Task: estimate the HSE06 + SOC result for the InAsP (P fraction 0.6875)/InAsP (P fraction 0.1875) interface on a (001) InP substrate.
Answer: conduction band step from InAs₀.₃₁₂₅P₀.₆₈₇₅ to InAs₀.₈₁₂₅P₀.₁₈₇₅ -0.233 eV, valence band step from InAs₀.₈₁₂₅P₀.₁₈₇₅ to InAs₀.₃₁₂₅P₀.₆₈₇₅ -0.276 eV, calculated Eg(InAs₀.₃₁₂₅P₀.₆₈₇₅) 1.020 eV and calculated Eg(InAs₀.₈₁₂₅P₀.₁₈₇₅) 0.511 eV

Task: estimate the a dielectric-dependent hybrid + SOC result for the β-(Al₀.₆₂₅Ga₀.₃₇₅)₂O₃/β-Al₀.₂₅In₀.₂₅Ga₁.₅O₃ interface on a (010) β-Ga₂O₃ substrate.
Answer: conduction band step from β-(Al0.625Ga0.375)2O3 to β-Al0.25In0.25Ga1.5O3 -1.297 eV, calculated Eg(β-(Al0.625Ga0.375)2O3) 6.367 eV and calculated Eg(β-Al₀.₂₅In₀.₂₅Ga₁.₅O₃) 5.016 eV

Task: estimate the HSE06 + SOC result for the InAlP (In fraction 0.625)/Ge interface on a (110) Ge substrate (remark: this method failed a lab check: barrier for electrons).
Answer: conduction band step from In₀.₆₂₅Al₀.₃₇₅P to Ge -0.195 eV

Task: estimate the HSE06 + SOC result for the AlGaN (Al fraction 0.125)/AlGaN (Al fraction 0.3125) interface on a (0001) AlN substrate.
Answer: conduction band step from Al₀.₁₂₅Ga₀.₈₇₅N to Al₀.₃₁₂₅Ga₀.₆₈₇₅N 0.231 eV, calculated Eg(Al₀.₁₂₅Ga₀.₈₇₅N) 3.584 eV and calculated Eg(Al₀.₃₁₂₅Ga₀.₆₈₇₅N) 3.965 eV

Q: What does HSE06 + SOC give for the AlP/AlAsSb (Sb fraction 0.3125) interface on a (001) Al₀.₅Ga₀.₅As substrate?
A: The conduction band step from AlP to AlAs₀.₆₈₇₅Sb₀.₃₁₂₅ is 0.412 eV, the valence band step from AlAs₀.₆₈₇₅Sb₀.₃₁₂₅ to AlP is -0.979 eV, the calculated Eg(AlP) is 1.873 eV and the calculated Eg(AlAs₀.₆₈₇₅Sb₀.₃₁₂₅) is 1.306 eV.

Q: What does HSE06 + SOC give for Cd0.5Mg0.5Te/CdTe on CdTe(110)?
A: The conduction band step from Cd₀.₅Mg₀.₅Te to CdTe is -0.449 eV, the valence band step from CdTe to Cd₀.₅Mg₀.₅Te is -0.322 eV, the calculated Eg(Cd₀.₅Mg₀.₅Te) is 2.038 eV and the calculated Eg(CdTe) is 1.266 eV.

Q: What does HSE06 + SOC give for the In₀.₃₁₂₅Ga₀.₆₈₇₅As₀.₆₂₅Sb₀.₃₇₅/InAsSb (Sb fraction 0.1875) interface on a (001) InAs substrate?
A: The conduction band step from In₀.₃₁₂₅Ga₀.₆₈₇₅As₀.₆₂₅Sb₀.₃₇₅ to InAs₀.₈₁₂₅Sb₀.₁₈₇₅ is -0.244 eV, the valence band step from InAs₀.₈₁₂₅Sb₀.₁₈₇₅ to In₀.₃₁₂₅Ga₀.₆₈₇₅As₀.₆₂₅Sb₀.₃₇₅ is 0.132 eV, the calculated Eg(In₀.₃₁₂₅Ga₀.₆₈₇₅As₀.₆₂₅Sb₀.₃₇₅) is 0.224 eV and the calculated Eg(InAs₀.₈₁₂₅Sb₀.₁₈₇₅) is 0.112 eV.

Q: What does HSE06 + SOC give for the AlSb/AlGaSb (Al fraction 0.375) interface on a (110) GaSb substrate?
A: The conduction band step from AlSb to Al₀.₃₇₅Ga₀.₆₂₅Sb is -0.119 eV, the valence band step from Al₀.₃₇₅Ga₀.₆₂₅Sb to AlSb is -0.266 eV, the calculated Eg(AlSb) is 1.433 eV and the calculated Eg(Al₀.₃₇₅Ga₀.₆₂₅Sb) is 1.047 eV.

Q: What does a dielectric-dependent hybrid + SOC give for BaZrO3/PbHfO3 on PbHfO3(001) (remark: this method failed a lab check: barrier for electrons)?
A: The conduction band step from BaZrO₃ to PbHfO₃ is -0.734 eV.

Q: What does HSE06 + SOC give for the InAlN (In fraction 0.3125)/AlGaN (Al fraction 0.0625) interface on a (0001) In₀.₃₁₂₅Al₀.₆₈₇₅N substrate?
A: The conduction band step from In₀.₃₁₂₅Al₀.₆₈₇₅N to Al₀.₀₆₂₅Ga₀.₉₃₇₅N is 0.135 eV, the calculated Eg(In₀.₃₁₂₅Al₀.₆₈₇₅N) is 2.954 eV and the calculated Eg(Al₀.₀₆₂₅Ga₀.₉₃₇₅N) is 3.083 eV.

Task: estimate the HSE06 + SOC result for the GaAsSb (Sb fraction 0.6875)/InP interface on a (110) InP substrate.
Answer: conduction band step from GaAs₀.₃₁₂₅Sb₀.₆₈₇₅ to InP -0.331 eV, valence band step from InP to GaAs₀.₃₁₂₅Sb₀.₆₈₇₅ 1.022 eV, calculated Eg(GaAs₀.₃₁₂₅Sb₀.₆₈₇₅) 0.693 eV and calculated Eg(InP) 1.384 eV

Q: What does HSE06 + SOC give for the GaAs/GaAsSb (Sb fraction 0.3125) interface on a (001) GaAs substrate?
A: The conduction band step from GaAs to GaAs₀.₆₈₇₅Sb₀.₃₁₂₅ is 0.078 eV, the valence band step from GaAs₀.₆₈₇₅Sb₀.₃₁₂₅ to GaAs is -0.474 eV, the calculated Eg(GaAs) is 1.304 eV and the calculated Eg(GaAs₀.₆₈₇₅Sb₀.₃₁₂₅) is 0.909 eV.